Simulation summary

Task: estimate the PBEsol result for Ag1 Cu1 Se4 Y2 [Cm] (remark: doubtful).
Answer: direction-averaged optical dielectric constant 9.408 and n$_{avg}$ (long-wavelength limit, mean over directions) 3.067

Task: estimate the HLE16 result for BaPbZr2O6 [Imm2].
Answer: direction-averaged optical dielectric constant 4.745 and n$_{avg}$ (long-wavelength limit, mean over directions) 2.178

Q: What does PBEsol give for K2MgZnAs2 [P-4m2] (remark: doubtful)?
A: The direction-averaged optical dielectric constant is 9.014, the directionally averaged lattice thermal conductivity κ$_{L}$ at 300 K is 2.630 W/(m·K), the κ$_{lat}$ ⊥ c at 300 K is 3.353 W/(m·K), the lattice thermal conductivity κ$_{L}$ along c at 300 K is 1.184 W/(m·K), the average κ$_{L}$ at 300 K (isotopically pure) is 2.663 W/(m·K) and the n$_{avg}$ (long-wavelength limit, mean over directions) is 3.002.

Task: estimate the SOGGA result for O8 Sr6 Zr1 [Fm$\bar{3}$m].
Answer: direction-averaged optical dielectric constant 3.715, n$_{avg}$ (long-wavelength limit, mean over directions) 1.927 and n$_{e}$ − n$_{o}$ 0.000

Task: estimate the PBEsol result for LiBa2CuO4 [P4/mmm] (remark: doubtful).
Answer: direction-averaged optical dielectric constant 5.663 and n$_{avg}$ (long-wavelength limit, mean over directions) 2.380

Task: estimate the HLE16 result for zinc fluorozirconate (ZnZrF$_{6}$) [R$\bar{3}$] (uniaxial strain ε = +1.6% along [0001]).
Answer: direction-averaged optical dielectric constant 1.924, n$_{avg}$ (long-wavelength limit, mean over directions) 1.387 and n$_{e}$ − n$_{o}$ 0.005

Task: estimate the PBEsol result for K1 Mg2 Rb1 Sb2 [P4mm] (remark: doubtful).
Answer: direction-averaged optical dielectric constant 7.718 and n$_{avg}$ (long-wavelength limit, mean over directions) 2.778

Q: What does r2SCAN give for Pb1 S4 Sn2 Zn1 [Cm]?
A: The direction-averaged optical dielectric constant is 8.886 and the n$_{avg}$ (long-wavelength limit, mean over directions) is 2.981.